Computed values

* amorphous In-Ga-Zn oxide (In:Ga:Zn = 4:1:1), Zn atom (bonded to 5 O at 1.94 to 2.34 Å), defect-free, quenched sample 4: LAK on r2SCAN geometries (remark: such values missed their lab check; a learned potential made the glass) quadrupole coupling C_Q of ⁶⁷Zn 14.0 MHz
* amorphous InGaZnO4 with 6.9×10¹⁴ OH/cm², reaction O-MoO2Cl* + H2O → O-MoO2(OH)* + HCl (co-reactant's ligand exchange; following O-H* + MoO2Cl2 → O-MoO2Cl* + HCl; the grafted Mo is bonded to one O and one OH of the surface), 1.16 nm² cell: ωB97M-V//r2SCAN+rVV10 (remark: r2SCAN+rVV10 missed its lab check on barriers; a higher saddle may lie on the way; no saddle was found; one patch of a glass that a learned potential made; the barrier may be largely the molecule's release from another site) activation barrier (from the adsorbed state) 1.45 eV
* Mo native oxide, modeled as a-MoO3 with 4.1 OH/nm², reaction O-H* + HfCp(OMe)3 → O-Hf(C5H5)(OMe)2* + MeOH (HfCp(OMe)3 = (cyclopentadienyl)trimethoxohafnium), 1.46 nm² cell: optB88-vdW//r2SCAN+rVV10 (remark: r2SCAN+rVV10 missed its lab check on barriers; from a constrained structure, not a true saddle; includes a rearrangement of the surface; one patch of a glass that a learned potential made) activation barrier (from the adsorbed state) 0.99 eV
* gaseous WHBr4: ωB97M-V//PBE0-D3(BJ) ground-state spin multiplicity 2